Calculated properties

Formula	Symmetry	Case	Method	Remark	Result
zinc-blende GaAs	F-43m	O on As's site next to a vacancy of Ga, net spin 1 μB at charge -1 and 0 μB at charge -2	r²SCAN	from an extrapolated curve; such barriers missed their lab check, and real ones can be far lower	classical hole-capture energy barrier from the crossing of the configuration-coordinate curves, initial charge -2 0.28 eV
TaC	Fm-3m	free-standing 0.44 nm diameter [100] nanowire, 6 atoms per repeat, as Ta3C3	PBEsol on rescaled r2SCAN geometries	not checked against measurements	energy per atom relative to the bulk crystal at 0 K 2.178 eV atom⁻¹; energy relative to bulk, normalised to the nominal surface area (T = 0 K) 3.46 J/m^2
VN	P6̄m2	nitrogen-site silver, chemical potentials bounded by the elemental phases or spontaneous vacancy formation, competing compounds not considered	optB86b-vdW on r2SCAN geometries	not checked against measurements	heat of solution of bulk silver at the V-rich limit 9.09 eV; heat of solution of bulk silver at the N-rich limit 11.83 eV
ligand-exchange pathway from TaI₅ + GeH₄ to TaHI₄ + GeH₃I in the gas phase	-	-	PBE0-D3(BJ)//ωB97X-D3(BJ)	not checked against measurements	ΔH‡ (298 K, singlet path, vs. separated reactants) 62.5 kJ mol⁻¹
In-Ga-Zn oxide (amorphous, 4:2:3 metal atomic ratio)	-	In atom (bonded to 5 O; 3.97 Å from the defect) at an O vacancy holding two H (charge 0; as two H on metals; the missing O was bonded to 1 In, 1 Ga and 2 Zn; nearest metals Ga at 1.6 Å, Zn at 1.9 Å, In at 2.5 Å, Zn at 2.7 Å and Zn at 3.4 Å)	r²SCAN	not checked against measurements; a learned potential made the glass; with the core hole its sign may differ	initial-state contribution to the In 1s binding energy shift from the average over In atoms in the defect-free film 0.30 eV; initial-state ΔBE(In 1s) vs. the same atom without the defect 0.17 eV
free sheet of graphene	-	one impact of a neutral 15 eV Ar atom, incident along the normal, aimed at a point 0.1 Å from the highest C atom, on a line that passes 0.10 Å from C at the top and 1.36 Å from C at the top, slab at 0 K, depths below the host's highest atom, negative above it	r2SCAN molecular dynamics	one trajectory, not a mean	ΔE_pot at 140.4 fs 5.92 eV
a-InGaZnO₄ surface at a coverage of 6.9 OH/nm²	-	band of the Hf-Cl stretch of Cl bonded to Hf (mixed with the motion of the slab's own bonds; one mode per cell) at the reacting site before the step O-HfCl3* + H2O → O-HfCl2(OH)* + HCl (earlier: HfCl4 binds at O-H and loses Cl as HCl), slab model with a cell area of 1.2 nm²	rev-vdW-DF2	such values missed their lab check in r2SCAN+rVV10; one small patch, and a learned potential made the glass; other bonds also changed, which the equation doesn't show; less sure, as it couples to atoms that were held	harmonic wavenumber 382 cm⁻¹
GaN	-	boron–lithium complex (B_Ga–Li_Ga), spin state with total moment 1 μB for defect charge -1 and 0 μB for defect charge -2	HISS	such barriers missed their lab check, and real ones can be far lower	classical barrier for electron capture at charge state -1 (configuration-coordinate diagram) 0.46 eV; Marcus barrier height for electron trapping at the defect with charge -1 0.44 eV; activation barrier for capture of a hole at charge -2, Marcus model 0.21 eV
surface reaction HCHO(ads) → HCO(ads) + H(ads) on Cp-covered Ru(0001) (1.9 Cp nm⁻²)	-	periodic surface cell of 1.59 square nanometres	optB88-vdW//rev-vdW-DF2	the same calculation in rev-vdW-DF2 missed its lab check on clean surfaces' barriers; a reactant or product has no intact minimum; the clean surface's cell may differ in width	change in apparent activation energy relative to the clean surface, both measured from the gas phase -0.03 eV
hydroxylated m-HfO₂(1̄11) with 2.3 terminal OH, 2.3 bridging OH and 2.3 H₂O per nm²	-	C atom (bonded to 3 H and N; one of 8 alike) of intact adsorbed Hf(NMe2)4, coverage = 0.76/nm2	r2SCAN on r2SCAN+rVV10 geometries	at best metastable, as a reacted form is lower; a bond of the surface opens	net Bader charge of the carbon atom in the ground state 0.32 e; QTAIM charge of C in the presence of the core hole, including the hole's charge -0.77 e; Bader electrons gained by the adsorbate upon core-hole creation (overestimates the charge transfer) 0.09; highest minus lowest initial-state C 1s core-level shift (CLS) among like atoms 0.53 eV
amorphous Ga-Zn oxide (Ga:Zn = 1:2)	-	Ga atom (bonded to 4 O at 1.84 to 1.95 Å), defect-free, quenched sample 5	r2SCAN with semicore states	such values missed their lab check; a learned potential made the glass	⁷¹Ga QCC (C_Q) 23.5 MHz
Rh(CH₂CHCH₂)(CO)₂(ads) → Rh(CH₂CCH₂)(CO)₂(ads) + H(ads) on Si-terminated RhSi(011), MnP structure with axes b < a < c, at an I precoverage of 7.6 nm⁻²	-	periodic surface cell of 1.58 square nanometres	RPBE//rev-vdW-DF2	an adsorbed state may be short-lived; the reactant is unbound in this method, so this means little	reaction barrier measured from the adsorbed reactant 3.24 eV
reaction C2H6* → 2 CH3* on Sc/Si-terminated ScSi(010) (axes c < a < b)	-	-	harmonic transition-state theory on optB88-vdW//rev-vdW-DF2	the same calculation in rev-vdW-DF2 missed its lab check on barriers	log10 k_fwd (s⁻¹) at 200 °C -9.0; log10 k_fwd (s⁻¹) at 300 °C -5.3; log10 k_fwd (s⁻¹) at 400 °C -2.7; log10 of the backward rate constant in site⁻¹ s⁻¹ at 300 °C and unit coverages -8.1; log10 of the reactive uptake coefficient per gas-surface collision at T = 300 °C -16.5
uncovered (110) surface of GeO₂ with the rutile structure	-	ordered monolayer of the carboxylic acid C19H38O2 (R-COOH → RCOO* + H*, R = octadecyl, H* on a surface anion)	r2SCAN+rVV10 on rev-vdW-DF2 geometries	not checked against measurements; sensitive to the slab's thickness; a small difference, which magnifies errors	ΔE_rxn per additional molecule for a coverage change from 2.80 to 3.74 nm⁻² (exothermic if negative) -3.4 eV; ΔE_rxn per additional molecule for a coverage change from 3.74 to 4.20 nm⁻² (exothermic if negative) -1.3 eV
the gas-phase ligand exchange Hf(CH3)F3 + Al(CH3)3 → Hf(CH3)2F2 + Al(CH3)2F	-	-	PBE0-D3(BJ)//ωB97X-D3(BJ)	not checked against measurements	reaction enthalpy ΔHr (298 K) 25.7 kJ mol⁻¹
2×1-reconstructed Si(001) with all other surface sites terminated by H	-	reaction F* + H* → HF(g) (recombinative desorption) at facing atoms of two dimer rows (Ge-F and Ge-H), computational cell spanning 2.36 nm^2	RPBE//r2SCAN+rVV10	not checked against measurements; a state with two lone dangling bonds may have a lower, spin-polarized form	reaction energy to the separated products 1.76 eV; E_adsorbed products − E_reactants, before desorption 1.62 eV; ΔE for desorption of the volatile product 0.14 eV
aqueous conversion of [Ni(H2O2)(O2)(H2O)4]⁺ (octahedral, quartet, ligand bound by 1 O and 1 OH, protonated at O and coordinated O) to [Ni(H2O2)(O2)(H2O)3]⁺ (square pyramidal, doublet, ligand bound by 1 O and 1 OH, protonated at O and coordinated O)	-	balanced by liquid water; ligand, in any protonation state: peroxide	r2SCAN-D4/SMD//B3LYP-D4 with no outer waters	not checked against measurements; a ligand is largely a radical, so the oxidation state is only formal	standard Gibbs energy change (ΔG°, 25 °C) 60.6 kJ mol⁻¹
fluorinated α-Al2O3(0001), with 10.2 F per nm²	-	ligand transfer F* + BCl3 → Cl* + BFCl2, which hands Cl to a top Al atom (originally bonded to 2 O and 2 F), 1.37 nm² cell	transition-state theory on r2SCAN+rVV10	this method missed its lab check on barriers; a lower path may exist; the starting site has a lower form	log10 of the rate of passing over the activation barrier in s⁻¹ per available site, gas reactant at 1 Torr, 350 °C 4.2
α-quartz SiO₂	-	gallium–potassium complex (Ga_Si–Kᵢ), most stable geometry for each charge state	r²SCAN	depends on the cell's size; not checked against measurements	relaxation volume ΔV_rel of the +1 charge state, Fermi energy at the valence band edge 41.5 Å³; relaxation volume ΔV_rel of the +1 charge state, Fermi energy at the conduction band edge 56.5 Å³
amorphous GaZnO_x (Ga/Zn = 2/1)	-	O atom (neighbours Ga at 1.85 Å (which has 4 O), Ga at 1.88 Å (5 O), Ga at 1.93 Å (4 O); 2.61 Å from the defect) at an O vacancy (charge 0; the missing O was bonded to 2 Ga and 1 Zn; nearest metals Ga at 1.4 Å, Zn at 1.7 Å, Ga at 1.8 Å, Zn at 3.3 Å and Ga at 3.5 Å)	r²SCAN	such values missed their lab check; a learned potential made the glass	¹⁷O quadrupole coupling C_Q (eQV_zz/h) 4.95 MHz; EFG asymmetry parameter η 0.29
Rh(EtCp)(CO)2 adsorbed on Rh(111) precovered with 10.2 O per nm²	-	periodic surface cell of 1.57 square nanometres	r2SCAN+rVV10//rev-vdW-DF2	the same calculation in rev-vdW-DF2 missed its lab check on clean surfaces; the slab's lower magnetic state isn't used	adsorption energy (negative values indicate binding) -3.16 eV
gas-phase conversion of SiHClI₂ to SiHI₃ via protonolysis by HI with release of HCl	-	-	PBE0-D3(BJ)//ωB97X-D3(BJ)	-	reaction enthalpy ΔHr (298 K) 9.2 kJ mol⁻¹
OH/H-terminated AlN(101̄0) (one OH on each top-layer Al, one H on each top-layer N)	-	surface O atom (bonded to H and Al, and to Ga of the adsorbate; donating an H bond to O; level with the adsorbate-free surface's top heavy atom) beside intact adsorbed GaMe3, coverage = 1.08/nm2	r2SCAN+rVV10	the surface is metastable, as it has a lower form	bonded O–H distance 0.99 Å; bonded O–Al distance 1.76 Å; distance from surface O to the bonded Ga atom of the adsorbate 2.10 Å; donated H-bond length (H···O) 1.77 Å
hydroxylated β-Ga₂O₃(010) (5.8 terminal OH/nm², 5.8 bridging OH/nm²)	-	O atom (in C4H10GaO3; bonded to C and O) of the adsorbed product of the step O-GaEt2* + O3 → O-GaEt(CH2CH2-OOOH)* (earlier: GaEt3 binds at O-H and loses Et as C2H6), coverage = 0.73/nm2	HSE06 ΔSCF on r2SCAN+rVV10 geometries	its lab check passed, but had no case like this; the product may have lower forms; less sure, as electrons probably drifted into a level that the hole pulls down	EB(O 1s) (adsorbate-free surface E_vac = 0, calibrated to one experimental line) 538.76 eV; O 1s binding energy shift relative to the substrate peak 3.00 eV